Simulation summary

Compound & Symmetry & measured & Method & Result \\
\hline
α-FeF$_3$ & - & density = 3.52 g/cm³ (D0_12) & hybrid DFT (HSE06) & calculated least direct gap 5.55 eV; density 3.35 g/cm³ \\
K2NiF4-type Rb$_2$MgF$_4$ & - & - & PBE0 & calculated least direct gap 9.37 eV; density 3.90 g/cm³; energy above competing phases -10 meV/atom \\
LuAlO$_3$ & R$\bar{3}$c & LuAlO3 (perovskite, Pnma): density = 8.34 g/cm³ (single crystal) & hybrid DFT (HSE06) & calculated least direct gap 6.96 eV; density 8.40 g/cm³; energy above competing phases 69 meV/atom \\
MgBeI$_4$ & I$\bar{4}$2m & - & hybrid DFT (HSE06) & calculated least direct gap 4.39 eV \\